crystal	space group	functional	formation energy [eV per atom]
copper scandium oxide	#166	DFT-r2SCAN	-2.31
Ag3Ge4KLa12S28	#143	r²SCANh	-1.81
Fe5Al6	Immm	DFT-r2SCAN	-0.20
Cd2HgSSe2	#44	r²SCAN+rVV10	-0.56
BaCoSi2	#59	DFT-r2SCAN	-0.46
rubidium indium molybdate	#164	DFT-HSE06	-1.98
Cu18NaP18Sr17	#164	DFT-r2SCAN	-0.93
Ir4Mg3Sn	#229	DFT-r2SCAN	-0.42
CdGa4Sb4Se	#160	r²SCAN+rVV10	-0.30
As3GeSi2	#12	r²SCAN+D4	-0.10
CdMg2O6W	#146	DFT-r2SCAN	-2.41
AgCuAl2Te4	I-4	DFT-r2SCAN	-0.42
Al4Ga2O9	#165	r²SCAN+rVV10	-2.95
BiGaS3	P21/c	r²SCAN+rVV10	-0.60
BeCd4Te5	#44	r²SCAN+rVV10	-0.48
Er2Ir2In	Immm	DFT-r2SCAN	-0.90
MgHg4Te5	I-4	r²SCAN+rVV10	-0.33
tantalum triselenide	#11	rev-vdW-DF2	-0.68
Ca7BiZr8(BO3)16	P-1	PBE0	-2.97
Ge2Rh3Zr	#194	DFT-r2SCAN	-0.81
AgBaHoS3	#12	HSE06+D3	-1.91
Hf3NbCo8	R3m	DFT-r2SCAN	-0.20
N4Ti6Zn	#63	r²SCAN+rVV10	-1.59
Co17Ni12	#217	DFT-r2SCAN	0.08
PdSn7W8O32	C2	r²SCANh	-1.92
Al12Mg16Ti	#217	DFT-r2SCAN	-0.03
Zn3Mo2O9	P21/m	DFT-HSE06	-1.80
FeNb3S6	#182	DFT-r2SCAN	-1.20
Ca3Ge3Pd	#63	r²SCAN+rVV10	-0.76
ordered Mg0.5Hg0.25Cd0.25Se	#82	r²SCAN+rVV10	-0.96
SrCoRuO5	C2/c	DFT-HSE06	-1.63
O3RhY	#62	r²SCAN+rVV10	-2.51